{"compound": "Ti_Al substitution at the CSL Σ9 (221)[1-10] symmetric tilt boundary in RuAl (CsCl structure)", "system": "one solute per 0.80 nm² of boundary area", "method": "DFT-PBEsol", "remark": "not checked against measurements; the fracture surfaces are metastable", "Rice-Wang change in the work of separation per solute atom (negative if embrittling) (solute left where the cleavage finds it) [eV]": 0.26}
{"compound": "N substituting for Si near the interface between Si3N4 and Si(001)", "system": "9.0 Å deep in Si, measured from interface 2", "method": "DFT-HSE06", "remark": "one site in one model; shallow levels aren't counted", "stable charge with the Fermi level at the VBM of Si [e]": 1, "stable charge with the Fermi level at the CBM of Si [e]": -1}
{"compound": "ferroelectric Pca2_1 Hf0.5Zr0.5O2(001) film sandwiched between Pt(110) electrodes under short-circuit conditions", "system": "8 cation layers, ordered cation arrangement, fcc platinum pseudomorphic to the film, single ferroelectric domain, abrupt junctions, P relative to centrosymmetric cubic fluorite", "method": "r2SCAN+rVV10", "remark": "not checked against measurements; the electrode is strained by up to 5.7%; an electrode reconstructed", "out-of-plane electric field in the film (negative if it opposes the polarization) [MV/cm]": 4.7}
{"compound": "boron nitride", "space_group": "F-43m, no. 216", "system": "B-site Zn, charge +1, spin 1, about C3v symmetry, nucleus: B with 4 N at 1.54 to 1.57 Å, 1.54 Å from the atom with the most spin, mean of 6 alike", "method": "DFT-HSE06", "quadrupole coupling eQVzz/h of ¹¹B [MHz]": 0.30, "field-gradient asymmetry η": 0.76, "net spin on the atom (in its Voronoi cell) [electrons]": 0.000, "net s spin on the atom (in its PAW sphere) [electrons]": -0.003, "net p spin on the atom (in its PAW sphere) [electrons]": -0.003}
{"compound": "interstitial H near the Si3N4/Al0.25Ga0.75N interfaces on both polar faces", "system": "within amorphous Si3N4, 0.1 Å from interface 2, where it meets the (000-1) nitrogen face of Al0.25Ga0.75N, attached to 1 N at charge +1 versus 1 Si at charge -1", "method": "DFT-HSE06", "remark": "one site in one model; the H stays a proton, with its electrons on the stack's own atoms", "net spin moment (charge state 0) [μB]": 1, "length of the H atom's shortest bond, to N (charge state 0) [Å]": 1.023, "intrinsic atomic orbital (IAO) charge of the H atom (charge state 0) [e]": 0.31, "largest Hirshfeld spin of one atom, on Si (charge state 0) [μB]": 0.53}
{"compound": "decomposition of adsorbed Al(CH3CH(CH2)CH3)Cl2 to adsorbed AlCl2 and CH3CH(CH2)CH3 on aluminum-terminated Ni2Al3(10-11)", "method": "r2SCAN+rVV10//rev-vdW-DF2", "remark": "this method puts whole depositions too far uphill", "reaction energy (each species adsorbed separately) [eV]": 0.36}
{"compound": "bare W(110) surface", "system": "band of the C-H stretch of CH3 bonded to N (the higher in wavenumber of 2 such; 2 modes per cell) at the reacting site after the step SiMe3(NMe2) → SiMe3* + NMe2*, 1.1 nm² per periodic cell", "method": "r2SCAN+rVV10", "remark": "not checked against measurements; the product may have lower forms", "infrared intensity (per cell, field normal to the surface) [km/mol]": 49}
{"compound": "breaking of the Si-O bond in Si(OH)2F-OH with H2PO4⁻ as the aqueous etching species", "system": "plus 3 explicit H2O, etchant conc. 1 M, proceeding associatively", "method": "ωB97M-V/SMD//B3LYP-D4", "remark": "this method missed its lab check; the change with temperature is unreliable", "Gibbs energy barrier at 80 °C (largest rise from the reactants or any minimum reached first) [kJ/mol]": 41.3, "log10 of the Eyring rate per bond in s⁻¹ (80 °C, 1 mol/L of etchant)": 6.8, "Gibbs energy barrier at 160 °C (largest rise from the reactants or any minimum reached first) [kJ/mol]": 57.1, "log10 of the Eyring rate per bond in s⁻¹ (160 °C, 1 mol/L of etchant)": 6.1}